Computed values

crystal; case; theory; remark; result
clean Si(001)-2×1 with rebonded SB steps; reaction AsH3(g) → AsH2* + H* (dissociative adsorption) at two neighbouring rebonded atoms at a step's foot (bare Si and bare Si), 4.73 nm² cell; rev-vdW-DF2//r²SCAN+rVV10; "r2SCAN+rVV10 missed its lab check on barriers; a structure isn't fully relaxed; its electronic state is in doubt; the steps were kept buckled, though a level form with spins is lower in some methods"; reverse barrier 2.07 eV
F/SiO2(0001) (α-quartz, F coverage 9.7 nm⁻²); "etch step (*O)SiF3 + HF(g) + HF(g) → *OH + HF(g) + SiF4(g) (HF breaking the last Si-O back bond, with a second HF as the proton's relay; once the site has reacted with 1 HF), lateral cell size: 1.44 nm²"; HSE06-D3(BJ)//r²SCAN+rVV10 with a CCSD(T) cluster correction; "r2SCAN+rVV10 missed its lab check on barriers; a higher saddle may lie on the way; the saddle covers only a later part of the step; the saddle covers only part of the step"; reverse barrier (from the adsorbed products) 1.89 eV